Calculated properties

Heusler MnCo2Ge by r²SCAN → unit-cell parameter a 5.685 Å; vs experiment: a = 5.749 Å (Heusler)
alpha-germanium(II) telluride [R3m, No. 160] by r²SCAN → unit-cell parameter a 4.186 Å, cell length c 11.10 Å; vs experiment: a = 4.19, c = 10.6 Å (rhombohedrally distorted NaCl type)
rhombohedral Ti8C5 [R-3m, No. 166], Si_C defect (site 3 of 3), 1-in-10 replacement by r²SCAN → unit-cell parameter a 6.212 Å, cell length c 14.94 Å, average distance from the dopant site to its 6 nearest neighbors 2.315 Å, per-atom volume change ΔV/V_0 3.818 %
Ag2InBS4 [I-4] by HSE06 → unit-cell parameter a 5.672 Å, cell length c 10.10 Å, mass density 4.801 g/cm^3, average nearest-neighbour interatomic distance 2.165 Å, shortest interatomic contact 1.936 Å
tetragonal Mg2Pd8Zn [P4/mmm, No. 123] by r²SCAN → unit-cell parameter a 3.969 Å, cell length c 10.84 Å
hexagonal Ba3Ca3As2P4 [P-62m, No. 189], Lu_Ba defect, 16.7% Lu doping by r²SCAN → unit-cell parameter a 7.975 Å, cell length c 6.163 Å, average distance from the dopant site to its 6 nearest neighbors 2.985 Å, per-atom volume change ΔV/V_0 -4.299 %
tetragonal In4Sn5 [I4/mmm, No. 139] by r²SCAN → unit-cell parameter a 10.24 Å, cell length c 4.611 Å
Ca3Pd, (010)-oriented film, thickness: approx. 10 Å by PBEsol → unit-cell parameter a 6.539 Å, b 7.656 Å, average nearest-neighbour interatomic distance 2.925 Å, thickness d from the bottommost to the topmost atom 8.130 Å
hexagonal Zr3CN2 [P-6m2, No. 187], Cl_C defect, 1-in-6 replacement by r²SCAN → unit-cell parameter a 3.236 Å, cell length c 16.75 Å, average distance from the dopant site to its 6 nearest neighbors 2.521 Å, per-atom volume change ΔV/V_0 1.871 %
tetragonal Cs2NbClI5 [I4mm, No. 107], K_Cs defect, 25% K doping by r²SCAN → unit-cell parameter a 8.269 Å, cell length c 11.05 Å, average distance from the dopant site to its 12 nearest neighbors 4.024 Å, per-atom volume change ΔV/V_0 -1.887 %
orthorhombic Ga3Al2B3P8 [P222, No. 16], Sn_Ga defect (site 2 of 2), 1-in-6 replacement by r²SCAN → unit-cell parameter a 5.132 Å, b 5.157 Å, cell length c 10.36 Å, average distance from the dopant site to its 4 nearest neighbors 2.489 Å, per-atom volume change ΔV/V_0 1.594 %
rhombohedral As3Se4 [R-3m, No. 166] by r2SCAN+D3(BJ) → unit-cell parameter a 3.894 Å, cell length c 36.17 Å, mass density 5.672 g/cm^3, average nearest-neighbour interatomic distance 2.658 Å, average spacing between neighboring layers 12.06 Å
rhombohedral YSc3Ni4 [R-3m, No. 166] by r²SCAN → unit-cell parameter a 4.464 Å, cell length c 23.09 Å, mass density 5.733 g/cm^3, average nearest-neighbour interatomic distance 2.676 Å, shortest interatomic contact 2.567 Å
rhombohedral BeZn4S5 [R3m, No. 160] by r²SCAN → unit-cell parameter a 3.740 Å, cell length c 45.94 Å
trigonal Si3GeSn2 [P3m1, No. 156], Pb_Si defect (site 5 of 6), 1-in-18 replacement by r²SCAN → unit-cell parameter a 4.132 Å, cell length c 20.75 Å, average distance from the dopant site to its 4 nearest neighbors 2.746 Å, per-atom volume change ΔV/V_0 1.943 %
β-tellurium(VI) oxide, Ta_Te defect, 1-in-8 replacement by r²SCAN → unit-cell parameter a 4.991 Å, cell length c 13.17 Å, average distance from the dopant site to its 6 nearest neighbors 1.956 Å, per-atom volume change ΔV/V_0 2.595 %
CaAg2GaS4 [I-42m] by r²SCAN → unit-cell parameter a 6.863 Å, cell length c 7.099 Å, mass density 4.508 g/cm^3, average nearest-neighbour interatomic distance 2.421 Å, shortest interatomic contact 2.287 Å
monoclinic MgAg8Sn2 [C2/m, No. 12] by r²SCAN → unit-cell parameter a 15.41 Å, b 4.144 Å, cell length c 6.648 Å, mass density 9.124 g/cm^3, average nearest-neighbour interatomic distance 2.885 Å, interaxial angle β in the conventional cell 105.3 deg
tetragonal indium(II) oxide [I4/mmm, No. 139] by r²SCAN → unit-cell parameter a 3.914 Å, cell length c 9.507 Å
BaSrSnO4 [Cmcm], Na substituting for Sr, 1 in 6 by r²SCAN → unit-cell parameter a 5.819 Å, b 12.95 Å, cell length c 5.818 Å, average distance from the dopant site to its 9 nearest neighbors 2.897 Å, per-atom volume change ΔV/V_0 -0.054 %
rhombohedral Pt2Ni3 [R-3m, No. 166], Au_Pt defect, 12.5% Au doping by PBEsol → unit-cell parameter a 2.657 Å, cell length c 31.10 Å, average distance from the dopant site to its 12 nearest neighbors 2.654 Å, per-atom volume change ΔV/V_0 0.718 %
cubic TaIrSi [F-43m, No. 216], Al_Si defect, 1-in-16 replacement by r²SCAN → unit-cell parameter a 5.923 Å, average distance from the dopant site to its 4 nearest neighbors 2.597 Å, per-atom volume change ΔV/V_0 0.300 %
3R-niobium(IV) selenide [R3m, No. 160], Cl_Se defect (site 1 of 2), 1-in-32 replacement by r2SCAN+D3(BJ) → unit-cell parameter a 3.456 Å, cell length c 19.18 Å, average distance from the dopant site to its 3 nearest neighbors 2.595 Å, per-atom volume change ΔV/V_0 0.092 %
cubic Ir7Rh [Fm-3m, No. 225], Pt_Ir defect (next to 10 Ir and 2 Rh), 1-in-28 replacement by r²SCAN → unit-cell parameter a 7.683 Å, average distance from the dopant site to its 12 nearest neighbors 2.737 Å, per-atom volume change ΔV/V_0 0.223 %
chalcopyrite copper aluminium disulphide, Ag_Al defect, 1-in-10 replacement by r²SCAN → unit-cell parameter a 5.315 Å, cell length c 10.53 Å, average distance from the dopant site to its 4 nearest neighbors 2.465 Å, per-atom volume change ΔV/V_0 1.223 %
orthorhombic HfV2MoO10 [Pmn21, No. 31], Ti_V defect (site 2 of 2), 1-in-4 replacement by r²SCAN → unit-cell parameter a 5.615 Å, b 12.03 Å, cell length c 7.078 Å, average distance from the dopant site to its 4 nearest neighbors 1.798 Å, per-atom volume change ΔV/V_0 1.761 %
In3GaAl4N8 [P3m1] by r²SCAN → unit-cell parameter a 3.271 Å, cell length c 21.41 Å
PdSe [P42/m] by r²SCAN → unit-cell parameter a 6.790 Å, cell length c 6.960 Å, mass density 7.676 g/cm^3, average nearest-neighbour interatomic distance 2.452 Å, average distance between Se and its 4 nearest neighbours 2.464 Å; vs experiment: a = 6.73, c = 6.91 Å (B34), density = 7.8 g/cm³
diamond (carbon), Sb_C defect, 1-in-32 replacement by r²SCAN → unit-cell parameter a 3.681 Å, average distance from the dopant site to its 4 nearest neighbors 1.927 Å, per-atom volume change ΔV/V_0 10.23 %
andalusite (Al2SiO5), Ge_Si defect, 1-in-4 replacement by HSE06 → unit-cell parameter a 7.827 Å, b 7.937 Å, cell length c 5.581 Å, average distance from the dopant site to its 4 nearest neighbors 1.735 Å, per-atom volume change ΔV/V_0 1.460 %
karrooite (magnesium dititanate), W_Mg defect, 1-in-6 replacement by r²SCAN → unit-cell parameter a 3.751 Å, b 9.748 Å, cell length c 10.06 Å, average distance from the dopant site to its 6 nearest neighbors 2.025 Å, per-atom volume change ΔV/V_0 1.322 %
CoI3 [R-3] by r2SCAN+rVV10 → unit-cell parameter a 6.641 Å, cell length c 19.47 Å, mass density 5.890 g/cm^3, average nearest-neighbour interatomic distance 2.591 Å, average spacing between neighboring layers 6.489 Å